Simulation summary

r²SCAN+rVV10 with HSE06 band edges run on film of tetragonal HfO2(101) on trigonal Mg3Nb6O11(10-10) finished: band offset VBM(HfO2) − VBM(Mg3Nb6O11) = -3.73 eV, band offset CBM(HfO2) − CBM(Mg3Nb6O11) = 1.40 eV
r²SCAN+rVV10 run on rhombohedral KSmS2(0001) grown on rhombohedral BaSnF6(11-20) finished: ideal work of separation = 0.238 J/m², closest atomic contact across the interface = 2.69 angstrom, interfacial dipole energy = -1.03 eV
r²SCAN+rVV10 run on hcp Lu(10-10) grown on cubic ZnS(100) (remark: this method failed a lab check: work of separation) finished: ideal work of separation = 2.82 J/m²
r²SCAN+rVV10 run on tetragonal NbTe4(110) grown on rhombohedral YOF(0001) (remark: this method failed a lab check: work of separation) finished: ideal work of separation = 0.202 J/m²
r²SCAN+rVV10 with HSE06 band edges run on film of orthorhombic SrHfO3(001) on cuprite Cu2O(110) finished: band offset VBM(SrHfO3) − VBM(Cu2O) = -2.43 eV, band offset CBM(SrHfO3) − CBM(Cu2O) = 1.36 eV
r²SCAN+rVV10 run on loellingite FeAs2(101) grown on cubic BaSnO3(100) finished: ideal work of separation = 1.72 J/m², closest atomic contact across the interface = 1.85 angstrom, interfacial dipole energy = 0.0647 eV
r²SCAN+rVV10 run on hexagonal CaAgAs(10-10) grown on cubic GeTe(111) finished: ideal work of separation = 1.25 J/m², closest atomic contact across the interface = 2.80 angstrom, interfacial dipole energy = -1.69 eV
r²SCAN+rVV10 run on monolayer PdSe2 on Ru(10-11) (remark: the sheet didn't stay whole) finished: unrelaxed work of separation W_sep = 4.30 J/m², out-of-plane spacing between the 2D layer and the electrode = 1.74 angstrom, WF of the contact = 5.09 eV, vacuum level shift on adding the 2D layer = 0.174 eV
r²SCAN+rVV10 run on hexagonal NbSe2(0001) grown on orthorhombic LiC(112) finished: closest atomic contact across the interface = 3.02 angstrom, interfacial dipole energy = 0.388 eV
r2SCAN run on W3Al (Pm-3n, No. 223) finished: energy liberated by reaction with solid Al = 0.27 eV per Al atom, first-step aluminum uptake by weight of starting material = 32.6 %
r²SCAN+rVV10 run on Cmcm Hf3AlN(001) on Im-3m Ta(110) finished: ideal work of separation = 3.85 J/m², closest atomic contact across the interface = 2.64 angstrom, contact potential across the interface = -1.01 eV
r²SCAN+rVV10 run on α-Al(111) grown on tetragonal CaO2(001) finished: closest atomic contact across the interface = 1.77 angstrom, interfacial dipole energy = 0.807 eV
r²SCAN+rVV10 with HSE06 band edges run on film of tetragonal CdSiAs2(110) on tetragonal AgAuF4(110) finished: band offset VBM(CdSiAs2) − VBM(AgAuF4) = 1.25 eV, band offset CBM(CdSiAs2) − CBM(AgAuF4) = 0.403 eV
r²SCAN+rVV10 run on Pm-3m CsPbBr3(110) on I-43d Bi4Ge3O12(110) finished: ideal work of separation = 0.549 J/m², closest atomic contact across the interface = 2.27 angstrom, interfacial dipole energy = 0.139 eV
r2SCAN run on ScSe2 (C2/m) finished: ion-clamped dielectric constant (r²SCAN) = 8.92
r²SCAN+rVV10 with HSE06 band edges run on Pm-3m VIr3(111) on Cmc21 Si2N2O(110) (remark: this method failed a lab check: a barrier's change between two metals on one substrate) finished: Schottky barrier Φn = 4.01 eV, Schottky barrier Φp = 2.64 eV
r²SCAN+rVV10 run on hexagonal Pt2B(0001) grown on TiO2(110) [P4_2/mnm] (remark: this method failed a lab check: work of separation) finished: ideal work of separation = 0.834 J/m²
r²SCAN+rVV10 run on monoclinic TaAs2(100) grown on orthorhombic GeSe(100) finished: closest atomic contact across the interface = 2.55 angstrom, interfacial dipole energy = 0.931 eV
r²SCAN+rVV10 run on BaCdAsF (P4/nmm, No. 129) finished: minimum directional electron effective mass = 0.19 m_0, maximum directional electron effective mass = 1.51 m_0, energy separation to the next conduction band at the CBM = 0.40 eV, smallest vertical gap to the next band up among states near the conduction band edge = 0.38 eV, splitting between the spin-up and spin-down conduction band minima = 0.00 eV, mh* along the lightest direction = 0.36 m_0
r²SCAN with HSE06 band edges run on NbSi2 contact to Ge(001) finished: Schottky barrier Φn = 0.595 eV, Schottky barrier Φp = 0.0574 eV
r²SCAN+rVV10 run on cubic TaN(100) grown on cubic RuAl(110) finished: ideal work of separation = 3.94 J/m², closest atomic contact across the interface = 2.18 angstrom, contact potential across the interface = -1.77 eV
r2SCAN run on MgNbRu2 (P4/mmm, No. 123) finished: shear modulus of elasticity = 87 GPa, modulus of elasticity = 224 GPa
r²SCAN+rVV10 run on fcc Pt(100) grown on fcc Cu(100) finished: ideal work of separation = 4.10 J/m², closest atomic contact across the interface = 2.43 angstrom, contact potential across the interface = 1.21 eV
r²SCAN+rVV10 run on R-3m LiCoO2(10-14) on F-43m InP(110) finished: ideal work of separation = 1.01 J/m², closest atomic contact across the interface = 2.22 angstrom, interfacial dipole energy = -0.152 eV
HSE06 + SOC run on Ge/Si1−xGex (x = 0.15625) heterostructure (substrate: Si0.25Ge0.75(001)) finished: band offset CBM(Si0.84375Ge0.15625) − CBM(Ge) = -0.602 eV, band offset VBM(Ge) − VBM(Si0.84375Ge0.15625) = 0.576 eV, computed bandgap of Ge = 0.704 eV, computed bandgap of Si0.84375Ge0.15625 = 0.678 eV
r²SCAN+rVV10 run on rhombohedral Zr3O(10-11) grown on orthorhombic GeSe(001) finished: closest atomic contact across the interface = 2.48 angstrom, interfacial dipole energy = -1.11 eV
r²SCAN+rVV10 run on cubic TiN(100) grown on tetragonal CaHI(001) finished: closest atomic contact across the interface = 3.36 angstrom, interfacial dipole energy = -0.108 eV
r²SCAN+rVV10 run on MoSi2-type TaNi2(110) grown on cubic K2O(111) finished: closest atomic contact across the interface = 2.01 angstrom, interfacial dipole energy = 5.56 eV
r²SCAN+rVV10 with HSE06 band edges run on film of PbFCl-type LaSF(001) on cubic BaO(100) finished: band offset VBM(LaSF) − VBM(BaO) = -1.63 eV, band offset CBM(LaSF) − CBM(BaO) = -2.50 eV
r²SCAN+rVV10 with HSE06 band edges run on Fm-3m ThN(100) on Pnma Ca2Sn(001) (remark: this method failed a lab check: a barrier's change between two metals on one substrate) finished: Schottky barrier Φn = 0.258 eV, Schottky barrier Φp = 0.121 eV
r2SCAN run on La3ThAs4 (Cmmm, No. 65) finished: crystal density = 6.79 g/cm^3, energy relative to competing phases = 2 meV per atom, energy of cohesion = 5.46 eV atom⁻¹, density of states at the Fermi level = 0.26 per eV per atom
r²SCAN+rVV10 with HSE06 band edges run on L21 Co2FeAl(110) on a perovskite CaSnO3(001) substrate (remark: this method failed a lab check: a barrier's change between two metals on one substrate) finished: Schottky barrier Φn = 0.207 eV, Schottky barrier Φp = 4.00 eV